We ran GFN1-xTB (tight binding) on CuPt-ordered GaAlAs2 (uniaxially strained by -1.5% along [0001]) and found that its E_strain is 1.513 meV/atom and its uniaxial normal stress (compression negative) is -1.423 GPa.
When AlN (ε_biax = +1% in the (0001) plane) is calculated with PET-MAD-S 1.6 (machine-learned potential), the E_strain is 2.803 meV/atom and the avg. in-plane stress (+ = tension) is 4.234 GPa.
We ran MACE-MPA-0 (machine-learned potential) on VTiSi2 (Cmmm, No. 65) (uniaxially strained by -1.5% along [001]) and found that its E_strain is 1.522 meV/atom and its uniaxial normal stress (compression negative) is -2.341 GPa.
When calcite-type MgCO3 (ε_biax = +1% in the (0001) plane) is calculated with DFT (PBE), the E_strain is 1.390 meV/atom and the avg. in-plane stress (+ = tension) is 2.636 GPa.
When a sheet of Mo2SeTe3 (-1% uniaxial strain along a shortest lattice vector) is calculated with Stillinger-Weber (force field), the E_strain is 0.937 meV/atom and the uniaxial stress as force per unit width (positive for tension) is -0.848 N/m.
When rhombohedral ScCuO2 (uniaxial [0001] strain of +2.4%, laterally clamped) is calculated with DFT (PBE), the E_strain is 7.566 meV/atom.
We ran DFT (PBE) on SiGe (P-6m2, No. 187) (ε_biax = -0.5% in the (10-10) plane) and found that its E_strain is 0.621 meV/atom and its avg. in-plane stress (+ = tension) is -0.913 GPa.
We ran PET-OMat-S (machine-learned potential) on TaNb2C3 (Immm) (+4.5% shear strain between [010] and [100]) and found that its E_strain is 9.572 meV/atom and its σ_shear is 6.147 GPa.
When Ti4CN3 (R-3m, No. 166) (ε_biax = -0.75% in the (0001) plane) is calculated with GFN1-xTB (tight binding), the E_strain is 1.248 meV/atom and the avg. in-plane stress (+ = tension) is -3.258 GPa.
We ran DFT (PBEsol) on InGa6As7 (R3m, No. 160) (ε_biax = -1.6% in the (11-20) plane) and found that its E_strain is 5.633 meV/atom and its avg. in-plane stress (+ = tension) is -2.352 GPa.
We ran PET-OMat-S (machine-learned potential) on Bi2RuFeO6 (R3) (+2% biaxial strain in the (0001) plane, other dimensions held) and found that its E_strain is 9.636 meV/atom and its avg. in-plane stress (+ = tension) is 5.510 GPa.
When Na2InCrO4 (C2/m, No. 12) (ε_biax = +1.5% in the (001) plane) is calculated with MACE-MPA-0 (machine-learned potential), the E_strain is 3.388 meV/atom and the avg. in-plane stress (+ = tension) is 2.936 GPa.
We ran MACE-MPA-0 (machine-learned potential) on CuCrS2 (R-3m, No. 166) (uniaxially strained by -3% along [0001]) and found that its E_strain is 11.67 meV/atom and its uniaxial normal stress (compression negative) is -6.609 GPa.
We ran Stillinger-Weber (force field) on Hg3Zn3S5Se (P3m1, No. 156) (ε_biax = -1% in the (0001) plane) and found that its E_strain is 1.816 meV/atom and its avg. in-plane stress (+ = tension) is -1.254 GPa.
When rutile TiO2 (P42/mnm) (-0.75% biaxial strain in the (100) plane) is calculated with DFT (PBEsol), the E_strain is 1.222 meV/atom and the avg. in-plane stress (+ = tension) is -2.305 GPa.
When ideal β-cristobalite SiO2 (uniaxially strained by -1.2% along [111]) is calculated with PET-OMAD-S+D3(BJ) (machine-learned potential), the E_strain is 1.505 meV/atom and the uniaxial normal stress (compression negative) is -2.351 GPa.
We ran PET-OMAD-S (machine-learned potential) on hexagonal WSi2 (P6_222, No. 180) (ε_biax = +1.5% in the (10-10) plane) and found that its E_strain is 8.574 meV/atom and its avg. in-plane stress (+ = tension) is 6.658 GPa.
We ran DFT (PBE) on Al2CS (R3m, No. 160) (ε_biax = -1.2% in the (0001) plane) and found that its E_strain is 3.872 meV/atom and its avg. in-plane stress (+ = tension) is -3.357 GPa.
We ran r2SCAN meta-GGA on Ga3AsSb2 (P3m1) (+2% biaxial strain in the (0001) plane) and found that its E_strain is 8.266 meV/atom and its avg. in-plane stress (+ = tension) is 2.442 GPa.
When Hf2Zr2S3Se5 (P3m1) (+1% biaxial strain in the (0001) plane) is calculated with DFT-LDA, the E_strain is 2.208 meV/atom and the avg. in-plane stress (+ = tension) is 1.521 GPa.
When rhombohedral InSe (uniaxial [11-20] strain of +1.6%, laterally clamped) is calculated with HSE06+D3(BJ)-ATM (remark: doubtful: it includes the strain energy of another functional's geometry), the E_strain is 5.044 meV/atom.
We ran PET-OMat-S (machine-learned potential) on TaNb5N6 (Pmm2, No. 25) (ε_biax = +0.5% in the (100) plane) and found that its E_strain is 1.212 meV/atom and its avg. in-plane stress (+ = tension) is 3.522 GPa.
When LuScTaNbO8 (P2, No. 3) (ε_biax = +1.5% in the (010) plane) is calculated with SevenNet-l3i5+D3(BJ) (machine-learned potential), the E_strain is 5.033 meV/atom and the avg. in-plane stress (+ = tension) is 4.417 GPa.
We ran PET-MAD-S 1.6 (machine-learned potential) on LuAlO3 (R3c, No. 161) (+1.6% biaxial strain parallel to (0001), zero out-of-plane strain) and found that its E_strain is 8.482 meV/atom and its avg. in-plane stress (+ = tension) is 8.210 GPa.